Simulation summary

crystal & system & functional & calculated band-gap energy [eV] \\
\hline
double perovskite La$_2$LiO$_6$Ta & under an applied pressure of 12 GPa & revPBE0 & 6.47 \\